Calculated properties

Formula & System & Theory & Remark & Shortest Ru–Al bond length [Å] & Maximum Ru–Al bond length [Å] & Shortest Ru–Ru bond [Å] & Largest bonded Ru–Ru distance [Å] & Bond length between surface Ru and adsorbate F [Å] \\
\hline
clean RuAl(110) & surface Ru atom (bonded to 6 Al and 4 Ru, and to F of the adsorbate; level with the adsorbate-free surface's top heavy atom; one of 2 alike) beside reacted SiF4 (split into F3Si (on Ru) and F (on Al and Ru)), coverage 1.00 per nm² & r2SCAN+rVV10 & other products may be lower & 2.50 & 2.76 & 2.86 & 3.05 & 2.37 \\